First-principles data

Q: What does DFT (LDA) give for a substitutional N dopant (NGe) in hexagonal-diamond Ge in P63/mmc, No. 194 (on 1 of 48 sublattice sites) (remark: doubtful)?
A: The ΔE_sub is 1.41 eV.

Task: estimate the WC result for an Al-for-Mn substitution (AlMn) in MnBa2S3 in Pnma, No. 62 (12.5% Al doping) (remark: not the ground state).
Answer: cell spin magnetic moment 34 Bohr magnetons and largest local spin magnetic moment μ_spin 4.403 Bohr magnetons

Task: estimate the DFT-r2SCAN result for W3VN4 (100) in Imm2, No. 44 (4.2 Å slab).
Answer: average distance from each atom to its closest neighbor 2.053 Å, film thickness (nucleus to nucleus) 2.673 Å and shortest nearest-neighbor distance 2.032 Å

Task: estimate the DFT-HSE06 result for V4C2PS (11-20) in P-6m2, No. 187 (6.1 Å slab) (remark: doubtful: it includes the strain energy of another functional's geometry).
Answer: surface energy per unit area 2.19 J m-2